Simulation summary

Compound, Space group, Case, Functional, Calculated bandgap energy [eV]
KNaAl2Te4, "I422, tetragonal", uniaxial strain ε = +3% along [001], GW (G₀W₀@PBE), 2.41
ZrI4, P2/c, -, GLLB-SC, 3.09